DFT results

Within LAK ΔSCF on r²SCAN geometries, an In atom (neighbours O at 2.04, 2.16, 2.19, 2.23, 2.24 and 2.63 Å; nearest metal In at 3.22 Å; 2.28 Å from the defect) at interstitial H (charge +1; as a hydroxyl; nearest metals In at 2.3 Å, Zn at 2.4 Å, Zn at 2.4 Å, Ga at 2.7 Å and In at 2.8 Å) in amorphous InGaZnO4 (cooled at 3 K/ps) (remark: not checked against measurements; a learned potential made the glass; includes a lasting rearrangement of the glass; without the cell's charged background, about 0.2 eV higher per unit of positive charge) is found to have a ΔEB(In 3d) with respect to the pristine-film In average of -0.02 eV.